DFT results

crystal	case	method	remark	work function [eV]
NbS2	sheet, +3% biaxial strain in its plane	DFT-PBE	-	6.31
Zr2Te3Se	2D form	DFT (r2SCAN)	-	4.95
GeBi2Te4	sheet, +6% biaxial strain in its plane	MS2	doubtful	5.06
MoReS4	2D form	DFT (LDA)	-	4.71